CdZnAl2Ga2O8 (space group C2/m) was studied in RPBE (remark: doubtful: it includes the strain energy of another functional's geometry), where its mixing energy relative to CdZnGa4O8 and CdZnAl4O8 in the C2/m structure equals 6.467 meV per atom.